Q: What does r2SCAN+rVV10//rev-vdW-DF2 give for an adlayer of CH3O on Al/Ru-terminated RuAl(110) (1.01 nm² cell) (remark: not checked against measurements; the surface itself rearranges; at best metastable in rev-vdW-DF2; may be far too high, as forms that rebuild the surface were set aside; the slab's lower magnetic state isn't used)?
A: The mean formation energy per adsorbate at 12.8 per nm², referenced to CH4(g), H2O(g) and H2(g) is 1.38 eV.

Task: estimate the rev-vdW-DF2//r2SCAN+rVV10 result for the reaction PH3(g) + Cl* → PH2* + HCl(g) (exchange with a surface group; the molecule's H atom bonds to the surface group's Cl atom, and the rest of the molecule stays on the surface) at a surface Ga atom at the trench's edge on otherwise pristine GaAs(001)-(2×4)β2 (neighbouring As atom carrying H, lateral cell area 2.55 nm²) (remark: not checked against measurements).
Answer: E_ads before reaction (negative = bound) -0.77 eV, reaction energy ΔE, separated reactants → separated products 1.19 eV, energy change from the separated reactants to the separated products, at the energetically preferred site found 0.62 eV, energy of the adsorbed products relative to the separated reactants, before desorption 0.74 eV and desorption energy E_des (gaseous product) 0.45 eV

Task: estimate the r2SCAN-D4/SMD//B3LYP-D4 result for the breaking of the germanium-germanium bond in Ge(GeH3)(OH)F-GeH3 (a molecular model of germanium) by the HF2⁻ ion in water (extra explicit waters: 3, etchant: 1 M, mechanism: associative) (remark: this method missed its lab check; no saddle was found, so a constrained structure stands in for it).
Answer: ΔG_TS2 (Ge-Ge breaking, T = 25 °C, relative to the free reactants) 116.3 kJ/mol

Q: What does TASK on r2SCAN geometries give for the F-43m phase of AlP with Sn-for-Al substitution at 6.25% of the Al positions (doping level 1.5×10²¹ cm⁻³) (periodic charge-neutral doping, pristine r2SCAN lattice constants, SOC not included) (remark: not checked against measurements)?
A: The spectral weight of the unfolded band at the Fermi surface is 62 %, the Sn-derived fraction of the band at the Fermi level E_F is 21 % and the replaced-atom character of the undoped band at the Fermi surface is 3.4 %.

Q: What does RPBE give for ZnO (P63mc) (wurtzite structure, in tension along [10-11], other stresses relaxed)?
A: The true tensile stress σ at ε = 15% is 16.2 GPa, the true tensile stress σ at ε = 16.2% is 17.0 GPa and the true tensile stress σ at ε = 17.5% is 16.7 GPa.

Task: estimate the r2SCAN meta-GGA result for an In atom (bonded to 4 O; to 5 O without the defect; 2.64 Å from the defect) at an O vacancy (charge +2; the missing O was bonded to 4 In; nearest metals In at 2.2 Å, In at 2.5 Å, In at 2.5 Å, In at 2.6 Å and In at 3.1 Å) in amorphous In-Ga-Zn oxide (In:Ga:Zn = 4:1:1) (remark: not checked against measurements; a learned potential made the glass; without the cell's charged background, about 0.2 eV higher per unit of positive charge; with the core hole its sign may differ).
Answer: initial-state chemical shift of the In 1s binding energy from its mean in the defect-free film 0.68 eV and initial-state chemical shift of the In 1s XPS binding energy from the same atom's defect-free value 0.48 eV

Task: estimate the PBEsol on rescaled r2SCAN geometries result for the Mn-Mn pair (Mn on Cu's site) in Cu (Fm-3m) (108-site supercell, 4.39 Å apart, on lattice sites 4.37 Å apart, sharing 2 host neighbours, parallel moments) (remark: the same calculation in r2SCAN missed its lab check on indium's pairs in Cu and Ag).
Answer: binding energy E_b (positive values indicate an attractive interaction) 0.047 eV

Task: estimate the r2SCAN+rVV10 result for 2H-MoS2 (space group P63/mmc) with Ru replacing 4.17% of the Mo atoms (7.7×10²⁰ cm⁻³) (bulk layered crystal, periodic array of neutral dopants, at the undoped r2SCAN+rVV10 lattice, site symmetry mm2) (remark: not checked against measurements; another form is close in energy, and other methods may prefer it).
Answer: fractional change in the c lattice constant if the supercell were relaxed -0.113 %, in-plane lattice strain (⊥ c) on relaxing the cell 0.087 %, (Δa/a)/N_dopant 0.27 Å3 and calculated ΔE_g from dopant-induced strain only -0.008 eV

Task: estimate the DD-PBE0 on HSE06 geometries result for Ti_Ga-Al_Ga in monoclinic Ga2O3 (charge 0, spin 1/2, on the Ga site with 6 O at a mean 2.00 Å and the Ga site with 6 O at a mean 2.00 Å, about C1 symmetry, nucleus: O with 2 Ga at 1.82 to 1.93 Å and 1 Ti at 2.01 Å, 2.01 Å from the atom with the most spin).
Answer: isotropic hyperfine parameter a for ¹⁷O 5.10 MHz, anisotropic part b of the ¹⁷O hyperfine interaction (A∥ = a_iso + 2b) -2.17 MHz and Voronoi atomic spin population ρ 0.019 electrons

Task: estimate the r2SCAN on PBEsol geometries result for Hf on Au's site at the 1/2⟨110⟩ 60° dislocation in Au (Fm-3m) (Burgers vector 1/2⟨110⟩, line along ⟨110⟩, glide plane (111), one defect per 8.7 Å of line) (remark: this method missed its lab check in other metals; only the best place tried, as it's hardly bound or is repelled).
Answer: E_b to the dislocation, positive if attractive -0.03 eV

Task: estimate the r2SCAN meta-GGA result for v_N-Ca_Al in AlN (lowest-energy configuration for each charge state) (remark: not checked against measurements).
Answer: lowest principal elastic dipole moment at charge +1 and E_F = E_v (positive sign: defect expands the lattice) 12.5 eV, second-largest principal value of the elastic dipole tensor P_ij at q = +1 with the Fermi level at the valence band edge (positive sign for expansion) 15.1 eV and P_1 in the +1 charge state for E_F = E_v (elastic dipole principal values ordered P_1 ≥ P_2 ≥ P_3, positive for dilatation of the crystal) 16.5 eV

Q: What does B3LYP-D4/C-PCM give for the transition structure of the aqueous acid hydrolysis (H3O⁺) of Al-As in the Al(OH)2(H2O)-AsH2 model cluster of AlAs (3 further explicit waters, etchant at 1 mol/L, hydrolysis; at this point: Al-As breaks and H transfer)?
A: The Al–As distance to the leaving group is 3.245 angstrom and the absolute value of the imaginary frequency is 132 cm^-1.